Computed values

- LuMnCo₄ (Cmmm), transition: Curie: PBE linear response, Monte Carlo Curie point from linear-response theory 895 K